DFT results

[HSE06 hybrid DFT] diamond cubic Si in Fd-3m, vacancy of Si next to interstitial F, charge -1, spin 1, about C3v symmetry, nucleus: Si with 3 Si at 2.33 to 2.36 Å, with the most spin, mean of 3 alike (remark: the isotropic part lacks core polarization): principal ²⁹Si hyperfine value (smallest in size) = -218 MHz, principal ²⁹Si hyperfine value (middle in size) = -218 MHz, principal ²⁹Si hyperfine value (largest in size) = -276 MHz